Simulation summary

| Crystal | Space group | Case | Theory | Remark | Result |
|---|---|---|---|---|---|
| orthorhombic Nb2O8RuW | Cmm2 | (001) plane strained biaxially by +2%, remaining dimensions unchanged | DFT-PBE | - | elastic strain energy 14.97 meV/atom; average of the two in-plane principal stresses (tension taken as positive) 10.40 GPa |
| WC-type NNb | P-6m2 | ε_biax = +0.75% in the (11-20) plane | SevenNet-l3i5 (machine-learned potential) | - | elastic strain energy 2.718 meV/atom; average of the two in-plane principal stresses (tension taken as positive) 5.188 GPa |
| tetragonal N2NbTi | P4/mmm | ε_biax = +0.75% in the (001) plane | PET-MAD-S 1.6 (machine-learned potential) | - | elastic strain energy 2.189 meV/atom; average of the two in-plane principal stresses (tension taken as positive) 4.495 GPa |
| zeta-Mn2N | Pbcn | uniaxial strain ∥ [001]: +2.4%, transverse dimensions constant | PET-OMat-S (machine-learned potential) | - | elastic strain energy 4.143 meV/atom; uniaxial stress σ (positive in tension) 5.524 GPa |
| ZrTa3Nb4N8 | P3m1 | +0.5% biaxial strain in the (0001) plane | PET-MAD-S 1.6 (machine-learned potential) | - | elastic strain energy 1.024 meV/atom; average of the two in-plane principal stresses (tension taken as positive) 2.997 GPa |
| tetragonal K2O7Zn6 | P4_2/mnm | ε_biax = -2.4% in the (001) plane | MACE-MPA-0 (machine-learned potential) | - | elastic strain energy 6.328 meV/atom; average of the two in-plane principal stresses (tension taken as positive) -3.091 GPa |
| HfNiGeSi | Pm | -2.4% biaxial strain in the (001) plane | DFT-PBE | doubtful | elastic strain energy 9.990 meV/atom |
| AlB2-type VB2 | P6/mmm | +1.6% uniaxial strain along [1-100], other dimensions held | PET-OMat-S (machine-learned potential) | - | elastic strain energy 3.992 meV/atom; uniaxial stress σ (positive in tension) 10.03 GPa |
| As2Se3 | - | sheet, under an in-plane biaxial strain of +2.4% | DFT-PBEsol | - | elastic strain energy 5.965 meV/atom; mean in-plane 2D stress (positive = tensile) 0.786 N/m |
| orthorhombic MoSi6W2 | C222 | -1% uniaxial deformation along [001] | DFT-HSE06 | doubtful: it includes the strain energy of another functional's geometry | elastic strain energy -0.362 meV/atom |
| Ge3Si3N8 | R-3m | +3.6% uniaxial strain along [1-100], other dimensions held | DFT-PBEsol | doubtful | elastic strain energy 20.16 meV/atom |
| tetragonal La2MgO4 | I4/mmm | ε_biax = +1.6% in the (001) plane | PET-OMat-S+D3(BJ) (machine-learned potential) | - | elastic strain energy 4.844 meV/atom; average of the two in-plane principal stresses (tension taken as positive) 3.495 GPa |